DFT results

Ru in P6₃/mmc, slip by 1/3[-12-10] on the (10-10) plane by PBEsol on r2SCAN geometries (remark: not checked against measurements) => unstable stacking fault energy γ_usf with in-plane relaxation also allowed 1235 mJ/m²
amorphous ternary oxide containing gallium and zinc in a mole ratio of 1 to 2, O atom (of those within 4 Å) whose 1s level changes most at an O vacancy holding one H (charge -1; with two electrons trapped on metals) by LAK ΔSCF on r2SCAN geometries (remark: not checked against measurements; a learned potential made the glass; without the cell's charged background, about 0.2 eV higher per unit of positive charge; some sites may ionize in a larger cell; some sites include a lasting rearrangement of the glass; most sites are probably less stable than at charge +1) => average O 1s chemical shift from the mean oxygen binding energy in the defect-free film (5 sites) -0.22 eV, O 1s binding energy minus its mean over O atoms in the defect-free film, lowest of 5 sites -0.82 eV, O 1s binding energy minus its mean over O atoms in the defect-free film, highest of 5 sites 0.23 eV
gaseous SnH2Cl2⁻, doublet, anion of: dichlorodihydridotin by ωB97X-D3(BJ) => E_ZPE 0.393 eV, lowest normal-mode frequency (harmonic) 79 1/cm, maximum harmonic vibrational wavenumber 1852 1/cm
dissociation of adsorbed SiH₂Br into SiH₂* and Br* on Si-terminated NbSi₂(10-12) by harmonic transition-state theory on optB88-vdW//rev-vdW-DF2 (remark: the same calculation in rev-vdW-DF2 missed its lab check on barriers; no saddle, as the path falls straight to the products) => log10(k1/s⁻¹), forward step, T = 200 °C 11.2, log10(k1/s⁻¹), forward step, T = 300 °C 11.4, log10(k1/s⁻¹), forward step, T = 400 °C 11.6, lg(k_rev/s⁻¹) at 300 °C, site-normalised, unit coverages 6.2
MgCp2 adsorbed on bare monoclinic HfO2(-111), coverage 0.76 per nm², intact by r2SCAN+rVV10 (remark: partly dissociated, with a bond stretched by over 18%) => surface preparation energy (distortion to the adsorption geometry) 1.45 eV, ΔE_def of the adsorbate 3.08 eV, adsorbate-surface interaction energy E_int at the adsorbed geometry -6.74 eV, non-local van der Waals contribution to the adsorption energy -0.80 eV
silicon (100) surface (2×1) whose dimers each carry one hydrogen atom and one NH₂ group, with all the groups on the same side of the row, surface N atom (bonded to 2 H and Si, and to Al of the adsorbate; donating an H bond to N; 0.1 Å below the adsorbate-free surface's top heavy atom) beside intact adsorbed AlCl3, coverage 0.85 per nm² by PBEsol ΔSCF on r2SCAN+rVV10 geometries (remark: its lab check passed, but had no case like this) => N 1s binding energy (referenced to the vacuum level of the adsorbate-free surface, calibrated to one measured line) 403.67 eV
amorphous InGaZnO₄ generated with a cooling rate of 270 K/ps, Zn atom (bonded to 4 O; 3.11 Å from the defect) at interstitial H (charge -1; as H on metal; nearest metals Ga at 1.6 Å, Zn at 3.0 Å, In at 3.0 Å, Zn at 3.1 Å and Ga at 3.2 Å) by HSE06 on r2SCAN geometries (remark: such values missed their lab check; a learned potential made the glass; usually not the lowest form at this charge; includes a lasting rearrangement of the glass) => C_Q (e²qQ/h) of ⁶⁷Zn 33.4 MHz
dissociation of adsorbed cyclo[CH(SiH₃)CHCHCHCH] into adsorbed Cp and adsorbed SiH₃ on Ru/Si-terminated CsCl-type RuSi(110) by rev-vdW-DF2 (remark: this method missed its lab check; it probably has a faster way to split) => activation energy from the adsorbed reactant 1.01 eV, transition-state level on the energy profile, with the gas-phase reactant as zero -1.46 eV
the aqueous cleavage of the Ge-Si bond of GeH3-SiH3 (a cluster model of SiGe) by water, 3 further explicit waters, in pure water, direct path with no adduct by PBE0-D3(BJ)/SMD//B3LYP-D4 (remark: this method missed its lab check; the change with temperature is unreliable; ωB97M-V's barriers for Ge and SiGe are far above those from measured etch rates) => log₁₀(k_TST/s⁻¹) per bond (pure H₂O, 80 °C) -16.9, log₁₀(k_TST/s⁻¹) per bond (pure H₂O, 160 °C) -12.6
CuAu-ordered GaAlAs2 in P-4m2, interstitial Ru, an ordered alloy by r2SCAN (remark: the spin is unsure; a lower state may be missing) => number of unpaired electrons (q = +2) 0.0, number of unpaired electrons (q = +1) 1, number of unpaired electrons (q = 0) 2, number of unpaired electrons (q = -2) 0.0, m_loc(Ru), q = +1, PAW-sphere projection 0.78 Bohr magnetons, m_loc(Ru), q = 0, PAW-sphere projection 1.49 Bohr magnetons
gaseous Mo(CO)3(PMe3)⁺, doublet, cation of: tricarbonyl(trimethylphosphine)molybdenum by ωB97X-D3(BJ) => maximum C-Mo-P angle 89 degrees
polar o-HfO₂ with 6.25% of the cations replaced by Gd and 1.56% of the O sites left vacant as compensation, (001) film at -3% biaxial strain, one quasi-random Hf30Gd2O63 cell, single domain, axis 1 the long one and 3 along the polarization as counted from fluorite by r2SCAN (remark: not checked against measurements) => elastic stiffness coefficient c11 (Voigt notation) 460 GPa, elastic stiffness coefficient c22 (Voigt notation) 398 GPa, elastic stiffness coefficient c33 (Voigt notation) 435 GPa, elastic stiffness coefficient c23 (Voigt notation) 157 GPa, elastic stiffness coefficient c13 (Voigt notation) 148 GPa, elastic stiffness coefficient c12 (Voigt notation) 210 GPa
aqueous etch step in which HF₂⁻ breaks the Si-O bond of the Hf-silicate cluster Si(OH)₃-OHf(OH)₃, 3 further explicit waters, etchant at 1 mol/L, associative path by LC-ωPBE-D3(BJ)/SMD//B3LYP-D4 (remark: this method missed its lab check; the metal has fewer neighbors than in many solids, so may react far more easily than its film; the metal may hold too few waters; forms with a further bridge, which can be much lower, were left out) => free energy of activation ΔG_act (25 °C, max. rise from reactants or any prior minimum) 56.8 kJ/mol, log10 of the reaction rate per bond in 1/s from the Eyring equation at 25 °C with 1 M etchant 2.8
surface reaction SiH₂CH₂CHCH₂* → SiHCH₂CHCH₂* + H* on the Si-terminated PtSi(011) surface (axes b < a < c) by rev-vdW-DF2 (remark: not checked against measurements) => ΔE of reaction with adsorbates at infinite separation -0.50 eV
neutral Mo atom interacting with a neutral Sn atom in vacuum, lowest electronic state found, head-on collision, by centre-of-mass energy by scalar-relativistic CCSD(T) (remark: not checked against measurements) => distance of closest approach at 1 eV 2.072 Å, distance of closest approach at 3 eV 1.952 Å, distance of closest approach at 10 eV 1.750 Å, distance of closest approach at 100 eV 1.213 Å, distance of closest approach at 300 eV 0.946 Å, distance of closest approach at 1000 eV 0.703 Å
amorphous ternary oxide containing indium and gallium in a mole ratio of 1 to 2, Ga atom (neighbours O at 1.81, 1.84, 1.87 and 1.87 Å; nearest metal Ga at 3.10 Å; 3.6 Å from the defect) at an O vacancy (charge +2; the missing O was bonded to 1 In and 2 Ga; nearest metals Ga at 1.8 Å, Ga at 2.2 Å, In at 2.7 Å, Ga at 3.5 Å and Ga at 3.5 Å) by LAK ΔSCF on r2SCAN geometries (remark: not checked against measurements; a learned potential made the glass; includes a lasting rearrangement of the glass; without the cell's charged background, about 0.2 eV higher per unit of positive charge) => gallium 2p core-level binding energy minus its mean value in the film without defects -0.43 eV
layered hexagonal (held flat) Al0.75Sc0.25N with Ga on 16.7% of the cation sites, clamped to the wurtzite phase's (0001) plane at +2% biaxial strain, one quasi-random Al28Sc12Ga8N48 cell by r2SCAN+rVV10 (remark: not checked against measurements) => total energy difference with respect to the wurtzite-phase film 206.4 meV per formula unit
elementary step CH₂OH* + * → HCHO* + H* on Ir(211) by harmonic transition-state theory on r2SCAN+rVV10//rev-vdW-DF2 (remark: the same calculation in rev-vdW-DF2 missed its lab check on barriers) => log10(k1/s⁻¹), forward step, T = 200 °C 7.7, log10(k1/s⁻¹), forward step, T = 300 °C 8.5, log10(k1/s⁻¹), forward step, T = 400 °C 9.2, lg(k_rev/s⁻¹) at 300 °C, site-normalised, unit coverages 2.8
surface step MoF* + H* → Mo* + HF* on a Mo(111) surface by harmonic transition-state theory on RPBE//rev-vdW-DF2 (remark: the saddle is only one stage's, and another may be higher; DFT didn't follow the whole path) => log10 of the forward rate constant in s⁻¹ at 200 °C, per site at unit coverages -7.2, log10 of the forward rate constant in s⁻¹ at 300 °C, per site at unit coverages -3.5, log10 of the forward rate constant in s⁻¹ at 400 °C, per site at unit coverages -1.0, lg(k_rev/s⁻¹) at 300 °C, site-normalised, unit coverages 11.4
the gas-phase dissociative ionization e⁻ + Rh(NH2)(OAc)2 → Rh(OAc)2 + NH2⁺ + 2 e⁻ by ωB97M-V//ωB97X-D3(BJ) (remark: not checked against measurements) => 0 K thermochemical threshold energy 12.84 eV
perovskite CaTiO₃ with 1 Sc and 1 Ta both substituting for Ti per 8 formula units, lowest arrangement found, stress-free, space group P1 by DD-PBE0 on r2SCAN+rVV10 geometries (remark: not checked against measurements) => calculated bandgap energy 4.01 eV
isolated slab with 12 metal-atom layers built from bulk ferroelectric Pca21 ZrO₂ in the (001) orientation, polar axis c, 1×2 cell, with 1 × (O²⁻ added on the positive face and O²⁻ taken off on the negative face) per 53 Å² cell by r2SCAN+rVV10 (remark: not checked against measurements; the k-mesh can miss a band edge) => surface ionization energy at the positive end of the polarization 7.27 eV, VBM depth below the vacuum level of the negative polar face 7.49 eV, electron affinity of the positive polar surface 3.55 eV, electron affinity of the negative polar surface 3.78 eV, calculated bandgap energy (counting any surface states) 3.72 eV
a-Si₃N₄ slab terminated by NH₂ (4.3 nm⁻²) and NH (4.3 nm⁻²), reaction [C2F3O2]* + HfCl4 → Cl* + [C2F3O2]HfCl3 at a full inhibitor layer of CF3COOH (bound by CF3COOH + NH2* → C2O2F3* + NH3; 3.4 per nm²), less one molecule per cell,, 1.16 nm² cell by ωB97M-V//r2SCAN+rVV10 (remark: not checked against measurements; its edge-sharing tetrahedra may be unusually reactive; one patch of a glass that a learned potential made; the slab has a lower form) => energy of the transition state with respect to the separated reactants 0.84 eV, energy barrier with respect to the adsorbed state 2.01 eV, adsorbed-product state energy with respect to the isolated reactants 0.07 eV, reaction energy to the fully separated products, referenced to the separated reactants 0.40 eV
vacancy at a Ge site in free-standing monolayer puckered GeS by rev-vdW-DF2 (remark: not checked against measurements) => formation energy when neutral (from diamond-structure Ge) 1.17 eV, ΔEf, neutral charge state, Ge-rich conditions 1.17 eV, ΔEf, neutral charge state, S-rich conditions 0.71 eV
amorphous In-Ga-Zn oxide (In:Ga:Zn = 1:1:4), O atom (bonded to 1 Ga and 2 Zn; 3.77 Å from the defect) at interstitial H (charge +1; as a hydroxyl; nearest metals Ga at 2.5 Å, Zn at 2.5 Å, Zn at 2.6 Å, Zn at 2.7 Å and In at 2.8 Å) by HSE06 on r2SCAN geometries (remark: such values missed their lab check; a learned potential made the glass) => ¹⁷O C_Q 4.55 MHz
amorphous In-Ga-Zn oxide (In:Ga:Zn = 2:1:1), O atom (bonded to 2 In, 1 Ga and 1 Zn; 3.71 Å from the defect) at interstitial H (charge +1; as a hydroxyl; nearest metals Ga at 2.5 Å, In at 2.7 Å, In at 3.0 Å, In at 3.3 Å and Zn at 3.5 Å) by LAK on r2SCAN geometries (remark: such values missed their lab check; a learned potential made the glass) => ¹⁷O C_Q -1.55 MHz
cleavage of the Si–N bond by H₃PO₄ in water for the Si(NH₂)₃-NHSi(CH₃)₃ cluster model of SiCN, 3 further explicit waters, etchant at 1 mol/L, associative path by ωB97M-V/SMD//B3LYP-D4 (remark: this method missed its lab check; the change with temperature is unreliable; probably overstates the barrier, as another protonated group would leave first; ωB97M-V's Si-N barriers are far below those from measured etch rates) => free energy of activation ΔG_act (80 °C, max. rise from reactants or any prior minimum) 43.3 kJ/mol, log10 of the reaction rate per bond in 1/s from the Eyring equation at 80 °C with 1 M etchant 6.5, free energy of activation ΔG_act (160 °C, max. rise from reactants or any prior minimum) 41.7 kJ/mol, log10 of the reaction rate per bond in 1/s from the Eyring equation at 160 °C with 1 M etchant 7.9
P21/c HfO₂ with 6.25% of the cations replaced by La and 3.12% by W, stress-free, one quasi-random Hf29La2WO64 cell by r2SCAN+rVV10 => effective coordination number around O 3.3, mean bond length around O 2.127 Å
gas-phase dissociative ionization e⁻ + SiMe2(NMe2)2 → SiMe(NMe2)2 + CH3⁺ + 2 e⁻ by PBE0-D3(BJ)//ωB97X-D3(BJ) (remark: not checked against measurements) => 0 K thermochemical threshold energy 13.76 eV
amorphous In-Ga-Zn oxide (In:Ga:Zn = 3:1:2), O atom (bonded to 4 In at 2.09 to 2.19 Å), defect-free, quenched sample 4 by HSE06 on r2SCAN geometries (remark: such values missed their lab check; a learned potential made the glass) => ¹⁷O C_Q 2.35 MHz
SiH3(NMe2) adsorbed on hydroxylated hexagonal La2O3(0001), with 10.0 OH per nm², coverage 0.83 per nm², intact by r2SCAN+rVV10 (remark: not checked against measurements; one of several forms of this termination; the surface is metastable, as it has a lower form) => E_slab+ads − E_slab − E_ads,free -0.97 eV
aqueous Si(OSiH₃)₂(NH₂)-OSiH₃ + HF reaction (Si–O cleavage, silicon oxynitride cluster model), 3 further explicit waters, etchant at 1 mol/L, associative path by ωB97M-V/SMD//B3LYP-D4 (remark: this method missed its lab check; the vibrations don't confirm a saddle) => electronic energy of TS4 (Si–O bond cleavage) relative to the separated reactants -67.5 kJ/mol